trigonal LiNb₆In₂B₃Bi₂ [P3̄m1, #164]; r²SCAN; bulk modulus 109 GPa
orthorhombic AcCu₃ [Pnma, #62]; r2SCAN+rVV10; E_form -0.08 eV/atom
cubic Fe₃Si [Fm3̄m, #225], (110) slab, slab: large; the study of adsorption in BEEF-vdW (on RPBE's structures); standard deviation of the hydrogen adsorption energy over the BEEF-vdW ensemble 0.09 eV; standard deviation of the nitrogen adsorption energy over the BEEF-vdW ensemble 0.33 eV; BEEF-vdW ensemble uncertainty in the adsorption energy difference between H and N 0.27 eV
TaMo5HTe8 [P-1], (001) surface; r²SCAN; surface energy γ 0.30 J m-2
tetragonal Zn₂GeS₄ [I4̄2m, #121], neutral V(Zn); r²SCAN; change in total cell magnetization due to one vacancy 2 μB
orthorhombic Cs₂GeSb₂ [Ibam, #72]; HSE06; calculated smallest direct band-gap energy Eg,dir 1.30 eV; calculated fundamental gap including spin–orbit effects 1.05 eV
tetragonal SrScRh₃Sn₂ [P4/nmm, #129]; r2SCAN+rVV10; modulus of rigidity (G) 49 GPa; Young's modulus (Y) 123 GPa
orthorhombic Rh₆InAl₄Sn [Immm, #71]; r²SCAN; bulk modulus 192 GPa